First-principles data

crystal  space group  case  functional  remark  result
PbSe  Cmcm  sheet, 4 layers  LDA  -  ionization potential 4.57 eV
L12 Fe3Ga  Pm-3m  (111) surface, 8.3 Å film  PBE  doubtful: it includes the strain energy of another functional's geometry  surface energy 1.83 J/m²
hafnium niobium carbide HfNbC₂  P4/mmm, tetragonal  substitutional yttrium on the hafnium site, site fraction 1/8  r²SCAN+SOC  doubtful: it includes the strain energy of another functional's geometry  substitution energy 1.80 eV
tantalum hafnium silicide Ta₂HfSi₆  C222, orthorhombic  -  PBEsol  -  density of states within about 0.2 eV of the Fermi level 0.211 states/eV per atom
LiFeSSe  P3m1, trigonal  (11-20) surface plane, t_film = 3.5 Å  PBEsol  doubtful  density of states within about 0.2 eV of the Fermi level 1.263 states/eV per atom
AgCu3O2  R-3m  neutral Ag-on-Cu antisite, 24-atom cell, from the pure elements  MACE-MPA-0 (machine-learned potential)  -  formation energy 0.62 eV
Hf₄CN  Cmmm, orthorhombic  (100) surface plane, t_film = 7.5 Å  PBEsol  -  surface energy 2.62 J/m²
EuCoPdAl9  P-6m2  neutral Pd interstitial, 24-atom cell  PBEsol  doubtful  density of states within about 0.4 eV of the Fermi level 0.516 states/eV per atom; spin polarisation near the Fermi level 46.70 %